With r2SCAN, we obtain for ScGeNbO$_{6}$ (Pnc2) a density of 5.23 g/cm³, an energy above competing phases of 51 meV/atom and a cohesive energy of 6.28 eV/atom.